First-principles data

formula; symmetry; system; method; remark; shortest anomalous-dispersion wavelength λ_min of a waveguide [nm]
vaterite LuBO3; C2/c; -; MPB, on r2SCAN with the gap of HSE06; -; 500
Bi7Mg5SiB15O40; P1; -; MPB, on r2SCAN with the gap of HSE06; -; 605
trirutile-type Al2TeO6; -; gap: G0W0; MPB, on r2SCAN with the gap of G0W0 from r2SCAN; -; 501
AlBO3 (aluminum orthoborate); C2/c; -; MPB, on r2SCAN with the gap of HSE06; -; 469
CuN3 (copper(I) azide); I41/amd; -; MPB, on r2SCAN+rVV10 with the gap of HSE06; -; 820
Ca16Si14BAsN32; P2; -; MPB, on r2SCAN with the gap of HSE06; -; 572
cadmium aluminum telluride (Cd2Al2Te5); C2; -; MPB, on r2SCAN+rVV10 with the gap of HSE06; -; 820
Hf3Zr4GeO16; P-42m; -; MPB, on r2SCAN with the gap of HSE06; -; 506
LiInS2 (lithium thioindate); R-3m; gap: G0W0; MPB, on r2SCAN with the gap of G0W0 from r2SCAN; -; 626
BaLaLuTiO6; Pc; gap: G0W0; MPB, on r2SCAN with the gap of G0W0 from r2SCAN; -; 570
Be5Si2N6; C222; -; MPB, on r2SCAN with the gap of HSE06; -; 472
BeInAlSiAs4; I-4; -; MPB, on r2SCAN+rVV10 with the gap of HSE06; the shortest wavelength that was tried; 799
eulytine (bismuth orthosilicate); -; -; MPB, on r2SCAN+rVV10 with the gap of HSE06; -; 632
LiLuTi2O6; Pnma; -; MPB, on r2SCAN with the gap of HSE06; -; 628
AgAlP2S6; P2/c; -; MPB, on r2SCAN with the gap of HSE06; -; 654
SnGe2O6; P42/mnm; -; MPB, on r2SCAN with the gap of HSE06; -; 546